CuGaSn$_2$O$_6$ [No. 12], NM calculation | r2SCAN+rVV10 | volume 11.9 Å³ per atom
ZnNi2GeO5 [P21/m] | r2SCAN+U | magnetic moment 0.00 μB per atom
K$_2$P [No. 166] | r2SCAN+rVV10 | density 1.99 g/cm³ | energy above competing phases 30 meV/atom | cohesive energy 2.22 eV/atom
CuCdSi$_3$As$_5$ [No. 194] | r2SCAN+rVV10 | volume 20.6 Å³ per atom